r²SCAN predicts that a neutral O interstitial in LiPdH in P4/mmm (48-atom cell) has a maximum host-atom displacement of 0.293 Å.

HISS gives the (100) surface of Co2Zn2Ga in P4/mbm (5.9 Å film) an average DOS within approximately ±0.2 eV of the Fermi level of 0.306 states/eV per atom, a DOS spin polarization near EF of 22.60 % and a maximum spin magnetic moment on a single atom of 1.875 μB.

r2SCAN+SOC predicts that rhombohedral AuBi2Sb in R-3m, no. 166 has a calculated electronic band gap of 0.0 eV.

PBEsol predicts that a neutral Pt monovacancy (V_Pt) (site 1 of 4) in tetragonal ScFe2Pt9 in P4/mmm, no. 123 (24-atom supercell) (remark: not the ground state) has an average DOS within approximately ±0.4 eV of the Fermi level of 0.945 states/eV per atom, a DOS spin polarization near EF of -23.13 %, a net spin magnetization integrated over the cell of 17.01 μB and a maximum spin magnetic moment on a single atom of 3.301 μB.

DD-r2SCANH predicts that orthorhombic In4AlP4As in Imm2, no. 44 has a calculated max. energy gap near EF of 1.692 eV and a calculated HOMO-LUMO energy gap ΔEHL of 1.692 eV.

PBEsol predicts that the cubic CuAlGe (110) surface in F-43m, no. 216 (film 10.1 angstroms in thickness) has a vacuum work function of 4.6 eV.

r2SCAN+SOC gives the tetragonal Sc2As (001) surface in P4/nmm, no. 129 (film 14.8 angstroms in thickness) a vacuum work function of 2.5 eV.

PBEsol gives Ag incorporated on the Fe sublattice (Ag_Fe) in D019 Fe3Ga (5.56% Ag-doped) an average DOS within approximately ±0.4 eV of the Fermi level of 0.772 states/eV per atom, a DOS spin polarization near EF of -19.09 %, a net spin magnetization integrated over the cell of 36.74 μB and a maximum spin magnetic moment on a single atom of 2.295 μB.

r2SCAN+D3(BJ)-ATM predicts that the (010) surface of CuGe2P3 in Cc (5.7 Å film) (remark: doubtful) has a vacuum work function of 5.2 eV.

PBEsol predicts that Cu2AgInP2O8 in C2/m has an enthalpy of formation of -1.5 eV/atom.

r²SCAN gives Y substituting for Ba in Ba2SrTeO6 in R-3 (1 in 8) (remark: doubtful) an energy of substitution of 1.2 eV.

PBEsol predicts that the neutral O interstitial (O_i) in orthorhombic Hf3Zr3CN5 in Pmm2, no. 25 (24-atom supercell) has an average DOS within approximately ±0.4 eV of the Fermi level of 0.245 states/eV per atom.

PET-OMAD-S (machine-learned potential) gives triclinic Pd8GaTe2 in P-1, no. 2 a lowest zone-centre optic mode frequency (negative when imaginary) of 30.62 cm⁻¹.

HSEsol gives HfZr2Au2NiAl3 in Amm2 a volume per atom of 17 Å3/atom.

r2SCAN+D3(BJ) gives Sn incorporated on the Al sublattice (Sn_Al) in hexagonal AlB2 (aluminum diboride) in P6/mmm, no. 191 (1 in every 8 substituted) an average DOS within approximately ±0.4 eV of the Fermi level of 0.133 states/eV per atom.

r²SCAN gives cubic Fe2Ir2O7 in Fd-3m, no. 227 (remark: not the ground state) an average DOS within approximately ±0.4 eV of the Fermi level of 0.482 states/eV per atom, a DOS spin polarization near EF of 26.45 %, a GH of 81.41 GPa, a VRH-averaged elastic modulus E of 216.8 GPa, a second-order elastic constant C11 of 386.4 GPa and a second-order elastic constant C12 of 128.7 GPa.

PBEsol gives tetragonal Zr4MoGa3 in I4/mcm, no. 140 a bulk modulus B0 of 136 GPa.

PET-OMat-S (machine-learned potential) predicts that neutral I on the Hf site (I_Hf) in tetragonal Cs2HfBrI5 in I4mm, no. 107 (relative to the pure elements, supercell of 36 atoms) has a formation energy E_f of 6.4 eV.

r²SCAN predicts that neutral Hf on the Zr site (Hf_Zr) in tetragonal Hf2TiZrO8 in I-4, no. 82 (48-atom supercell) has a mean outward NN displacement Δr around the defect of -0.011 Å and a maximum host-atom displacement of 0.011 Å.

HSEsol gives the orthorhombic PbBrI (010) surface in Pnma, no. 62 (film 11.2 angstroms in thickness) a calculated Eg^dir of 3.345 eV.

r²SCAN gives Br incorporated on the S sublattice (Br_S) (next to 3 Ti) in trigonal TiMoS2Se2 in P3m1, no. 156 (1 in every 8 substituted) an average DOS within approximately ±0.4 eV of the Fermi level of 0.314 states/eV per atom.

SG4 gives cubic BaPbAlBiO6 in F-43m, no. 216 a volume per atom of 13 Å3/atom.

HSE06 predicts that Fe incorporated on the Mn sublattice (Fe_Mn) in rhombohedral Ge2MnTe4 in R-3m, no. 166 (1 in every 4 substituted) has a net spin magnetization integrated over the cell of 14.77 μB and a maximum spin magnetic moment on a single atom of 4.287 μB.

r²SCAN gives Ta incorporated on the Mo sublattice (Ta_Mo) in A15 trimolybdenum silicide in Pm-3n, no. 223 (1 in every 24 substituted) an energy of substitution of -0.3 eV.